Computed values

Calculations on diffusion of interstitial Cd in dimolybdenum nitride [I4<sub>1</sub>/amd] with r²SCAN yield a Bader charge on Cd in the most stable configuration of -0.22 e, a magnetic moment of Cd in the lowest-energy state of 0 μB, a defect relaxation volume in the ground state of 21.9 Å³, a d<sub>min</sub>(Cd-Mo) in the lowest-energy configuration of 2.45 angstrom and a d<sub>min</sub>(Cd-N) in the lowest-energy configuration of 2.79 angstrom. Calculations on cyclo[CH(SiH<sub>2</sub>)CHCHCHCH](ads) → cyclo[CH(SiH)CHCHCHCH](ads) + H(ads) on Si/Ti-terminated TiSi<sub>2</sub>(131) (C54 structure, axes a < b < c) with r²SCAN+rVV10//rev-vdW-DF2 (remark: not checked against measurements; an adsorbate has partly split) yield a reaction energy E<sub>rxn</sub>, non-interacting separate adsorbates of -0.16 eV. With HSE, we obtain for the (Zn<sub>Ga</sub>–Vac<sub>As</sub>) defect complex in zinc-blende gallium monoarsenide [F-43m] (charge -1, spin 1/2, about Cs symmetry, nucleus: Ga with 4 As at 2.45 to 2.46 Å, 4.14 Å from the atom with the most spin, mean of 2 alike) (remark: this charge is never the stable one; the isotropic part lacks core polarization) a gallium-69 contact hyperfine constant of 146 MHz and a ⁶⁹Ga anisotropic hyperfine parameter b (A∥ = a + 2b) of 6.15 MHz. With r²SCAN + T-matrix and Boltzmann transport, we obtain for B<sub>P</sub> in zinc-blende aluminum monophosphide [F-43m] (charge state 0, 2 unpaired spins) (remark: this method missed its lab check; leaves out scattering by the defect's spin or reorientation; rough, as its electronic state depends on the k-points) a κ<sub>L</sub> at room temperature with 1 × 10¹⁷ defects/cm³ of 106 W/m·K, a phonon thermal conductivity at room temperature and a defect density of 1 × 10¹⁸ cm⁻³ of 103 W/m·K, a κ<sub>ph</sub> (T = 300 K, n<sub>def</sub> = 1 × 10¹⁹ cm⁻³) of 88.4 W/m·K, a κ<sub>latt</sub>(300 K) at a defect concentration of 1×10²⁰ cm⁻³ of 46.5 W/m·K and a lattice part of the thermal conductivity at room temperature with 1 × 10²¹ defects per cm³ of 14.8 W/m·K. Calculations on Bi<sub>Hf</sub> in hafnon (hafnium(IV) silicate) (charge 0, spin 1/2, about D2d symmetry, nucleus: Bi with 8 O at 2.21 to 2.35 Å, part of the defect and with the most spin) with HSE yield a N↑ − N↓ in the atom's Voronoi cell of 0.268 electrons, a s-projected spin magnetization within the atom's PAW sphere of 0.319 electrons, a N<sub>p</sub>↑ − N<sub>p</sub>↓ in the atom's PAW sphere of -0.021 electrons and a d contribution to the site's PAW-sphere spin magnetisation of -0.001 electrons. Calculations on the reaction MoCp2Cl2* → MoCpCl2* + (Cp)* on Mo(110) precovered with 5.7 CH3 per nm² (surface cell area 1.75 nm²) with rev-vdW-DF2 (remark: this method missed its lab check on clean surfaces' barriers; an adsorbed state may be short-lived; no saddle, and the path may rise further) yield a ΔE<sub>max</sub> of the proposed path vs. adsorbed reactant of 0.70 eV. With HSE06 on r²SCAN geometries, we obtain for an O atom (bonded to 2 In and 2 Zn; 2.80 Å from the defect) at interstitial H (charge -1; as H on metal; nearest metals In at 1.8 Å, In at 2.0 Å, Zn at 2.9 Å, Zn at 3.1 Å and In at 3.4 Å) in a-In-Zn-O (cation ratio In:Zn = 2:1) (remark: such values missed their lab check; a learned potential made the glass; usually not the lowest form at this charge) a ¹⁷O QCC (C_Q) of 2.75 MHz. With PBE0-D3(BJ) on r²SCAN+rVV10 geometries, we obtain for the reaction Y-O + HBr → Y-Br + H-O of one molecule with one Y-O bond in glassy Y<sub>2</sub>O<sub>3</sub> (lowest value found among bonds of this type) (remark: the same calculation in r2SCAN+rVV10 missed its lab check on reaction energies; a learned potential made the glass; the search is unsure in glasses with a metal; the attacked bond doesn't fully break; includes a lasting rearrangement of the glass) a ΔE<sub>r</sub> with respect to the isolated gas molecule and the empty glass host (exothermic if < 0) of -2.07 eV. With r²SCAN+rVV10, we obtain for one Se atom on free-standing monolayer h-BN with a six-atom hole (one ring) (remark: r2SCAN+rVV10 missed the one such barrier measured; the atom falls into the opening, which then holds it; leaving the opening costs more) a barrier to cross the sheet from the site where it first adsorbs of 0.00 eV. Calculations on an O vacancy near the interface of amorphous La2O3 on amorphous SiO2 (0.1 Å into the amorphous SiO2 from interface 2, at a site bonded to 2 La + 1 Si) with HISS (remark: one site in one model; a nearby site is lower; a lower state of another sort isn't counted; includes a wider rearrangement of the stack; not converged with the cell's size; the same calculation in HSE06 missed its lab check) yield a spacing of the (q/q−1) and (q+1/q) charge transition levels, U_eff = ε(q/q−1) − ε(q+1/q), at q = +1 of -1.04 eV. Calculations on Al on C's site next to Ge on C's site in C [Fd-3m] (in its lowest form at each charge) with r²SCAN yield a lowest diagonal component of the elastic dipole tensor in its principal axes, for charge state +1 and a Fermi level at the valence band edge (positive if it swells the crystal) of 20.2 eV, a median eigenvalue of P<sub>ij</sub> for q = +1 and E<sub>F</sub> = E<sub>v</sub> (positive = lattice expansion) of 64.9 eV and a largest elastic dipole eigenvalue at charge +1, Fermi energy at the valence-band maximum (positive if the lattice expands) of 64.9 eV. With DD-PBE0, we obtain for F on O's site in amorphous In-Ga-Zn oxide (In:Ga:Zn = 3:2:1) (at an O site originally bonded to Ga at 1.88 Å, Zn at 2.15 Å, In at 2.17 Å, Ga at 2.25 Å) (remark: a learned potential made the glass; not checked against measurements; one site in one model) a Fermi level, counted upwards from the conduction band minimum, at which the ion takes two electrons and parts into a neutral O vacancy and a distant ion (charge +1) of 0.03 eV.